{"compound": "Hf0.5Zr0.5O2 with the monoclinic P21/c structure, Yb acceptors on 12.5% of the cation sublattice, O-site vacancies (3.12%) providing charge compensation", "system": "no applied stress, one SQS realization with cell contents Hf14Zr14Yb4O62", "method": "r²SCAN", "remark": "not checked against measurements", "energy relative to the polar orthorhombic Pca2_1 phase [meV per formula unit]": -34.3}
{"compound": "gaseous SiHMe2", "system": "name: hydridodimethylsilicon", "method": "ωB97M-V//ωB97X-D3(BJ)", "adiabatic electron affinity [eV]": 1.00}
{"compound": "diffusion of the Co self-interstitial along the coincidence interface of Si-terminated CoSi2(111) with β-Si3N4(0001)", "system": "matched at 4:1 surface cells, rotated by 0°, Si3N4 strained by -1.2% and -1.2%", "method": "RPBE", "remark": "the same calculation in r2SCAN missed its lab check; an idealized interface; not relaxed in its magnetic state", "energy barrier to migration along [-101] [eV]": 2.23, "energy barrier to migration along [1-21] [eV]": 2.23, "lowest-direction migration energy relative to bulk [eV]": -0.09, "migration barrier in the easiest direction minus the bulk's, plus the segregation energy [eV]": 0.10}
{"compound": "an isolated pair of neutral As and Zr atoms", "system": "lowest electronic state found, classical scattering by the repulsive part of the potential, Zr striking As at rest, by laboratory energy", "method": "scalar-relativistic r2SCAN", "remark": "not checked against measurements", "stopping cross section due to elastic nuclear collisions at 222 eV [eV Å²]": 496, "stopping cross section due to elastic nuclear collisions at 665 eV [eV Å²]": 915, "stopping cross section due to elastic nuclear collisions at 2218 eV [eV Å²]": 1620, "stopping cross section due to elastic nuclear collisions at 6653 eV [eV Å²]": 2600}
{"compound": "gas-phase reaction Zr(SMe)4 → Zr(SMe)3 + SMe", "method": "r2SCAN-D4//PBE0-D3(BJ)", "remark": "not checked against measurements", "bond dissociation enthalpy, ΔH_298 [kJ/mol]": 347.8}
{"compound": "thermally activated (plasma-free) ALD of RuAl on RuAl(100) with Al termination, half-cycles in the order RuCl4, Al(C2H5)3", "system": "doses: 10 Pa for 2 s then 100 Pa for 10 s, with 5 s purges", "method": "a mean-field microkinetic model on r2SCAN+rVV10//rev-vdW-DF2 (worse than guessing on published processes)", "remark": "this model missed its lab check; growth from the precursor alone may be false; the precursor may be bound too weakly, as this method favours another spin; the cycles deposit an excess of the co-reactant's metal, off the film's composition; the amount may depend on the film's assumed reach; the co-reactant alone keeps depositing its own metal", "net GPC (Al, 300 °C) [atoms/nm²]": 2000, "net GPC (Ru, 300 °C) [atoms/nm²]": 6.3}
{"compound": "bare Mo(110)", "system": "surface Mo atom (bonded to 10 Mo, and to C of the adsorbate; 0.1 Å above the adsorbate-free surface's top heavy atom; one of 2 alike) beside reacted CO2 (split into O (on Mo) and CO (on Mo)), coverage 0.89 per nm²", "method": "RPBE ΔSCF on r2SCAN+rVV10 geometries", "remark": "other products may be lower", "Mo 3d5/2 core-level binding energy relative to E_F (calibrated against one experimental peak) [eV]": 227.74, "molybdenum 3d5/2 core-electron binding energy shift (ΔCEBE) from the same level in the substrate [eV]": -0.16}
{"compound": "aqueous complex formation ([Co(HO2)(H2O)5]^2+ + HO2^- = [Co(H2O2)(O2)(H2O)4]^+ + H2O)", "system": "ligand, in any protonation state: peroxide", "method": "PBE0-D3(BJ)/SMD//B3LYP-D4 with 12 explicit outer waters", "remark": "the same calculation in ωB97M-V/SMD missed its lab check; the method's mean absolute error on like measurements is 2.2 log units; a ligand is largely a radical, so the oxidation state is only formal", "log stability constant (log₁₀ K) at 25 °C": 10.1}
{"compound": "(001)-(2×1) surface of Si0.5Ge0.5, hydrogen-terminated away from the reaction site", "system": "reaction SiH2Cl2(g) → SiH2Cl* + Cl* (dissociative adsorption) at the two atoms of one dimer (bare Si and bare Si), 2.46 nm² surface cell", "method": "rev-vdW-DF2//r2SCAN+rVV10", "remark": "not checked against measurements; one random arrangement of the alloy", "reactant adsorption energy (negative if bound) [eV]": -0.39, "E(product) − E(separated reactants) [eV]": -2.15}
{"compound": "SiH(NMe2)3 adsorbed on bare AlN(10-10)", "system": "coverage 1.08 per nm², intact", "method": "RPBE-D3//r2SCAN+rVV10", "remark": "not checked against measurements; at best metastable, as a reacted form is lower in r2SCAN+rVV10", "adsorption energy, negative when adsorption is favourable [eV]": -2.34}
{"compound": "CH3NCCH2 on a ScSi(010) surface terminated by both Sc and Si atoms (indexed with c < a < b)", "method": "r2SCAN+rVV10//rev-vdW-DF2", "remark": "the same calculation in rev-vdW-DF2 missed its lab check on binding energies", "adsorption Gibbs free energy ΔG_ads(T, p) at T = 200 °C and p = 10 Pa, harmonic approximation [eV]": -1.53, "adsorption Gibbs free energy ΔG_ads(T, p) at T = 300 °C and p = 10 Pa, harmonic approximation [eV]": -1.24, "adsorption Gibbs free energy ΔG_ads(T, p) at T = 400 °C and p = 10 Pa, harmonic approximation [eV]": -0.96}
{"compound": "isolated neutral P–Hg diatomic system", "system": "most stable electronic state found, E = 0 for the dissociated atoms", "method": "scalar-relativistic LDA", "remark": "not checked against measurements", "E_int at R = 2 Å [eV]": 0.462, "E_int at R = 2.2 Å [eV]": -0.194, "E_int at R = 2.4 Å [eV]": -0.425, "E_int at R = 2.6 Å [eV]": -0.492}
{"compound": "gaseous NiOI", "system": "name: iodooxonickel", "method": "PBE0-D3(BJ)//ωB97X-D3(BJ)", "remark": "not checked against measurements; lacks the spin-orbit correction", "adiabatic IP (cation undergoes rearrangement) [eV]": 9.45}
{"compound": "H interstitial in amorphous InGaZnO4", "system": "168-atom model no. 6", "method": "DD-PBE0 + transition-state theory with r2SCAN prefactors", "remark": "a learned potential made the glass; the activation energy is too high, to judge by measurements", "activation energy of the defect's diffusivity at charge +1, 100 to 400 °C [eV]": 1.35, "log10 of the frequency factor D_0 for diffusion in cm²/s, charge +1, 100–400 °C": -1.7}
{"compound": "gas-phase dissociation InHMeCl → InHMe + Cl", "method": "r2SCAN-D4//ωB97X-D3(BJ)", "remark": "not checked against measurements", "bond dissociation energy (BDE) at 0 K [eV]": 4.24}
{"compound": "amorphous gallium-zinc oxide (2:1 Ga:Zn)", "system": "Zn atom (bonded to 4 O; 3.58 Å from the defect) at an O vacancy holding one H (charge -1; as H on metal; the missing O was bonded to 2 Ga and 1 Zn; nearest metals Ga at 1.3 Å, Ga at 2.0 Å, Zn at 2.1 Å, Ga at 3.1 Å and Ga at 3.3 Å)", "method": "r²SCAN", "remark": "not checked against measurements; a learned potential made the glass; metals trap two of the electrons, and in HSE06 such forms are almost never as stable as charge +1; without the cell's charged background, about 0.2 eV higher per unit of positive charge; with the core hole its sign may differ", "initial-state zinc 1s core-electron binding energy minus its mean value in the film without defects [eV]": -0.32, "ΔE_B(Zn 1s, initial state) with respect to the same site in the defect-free cell [eV]": 0.17}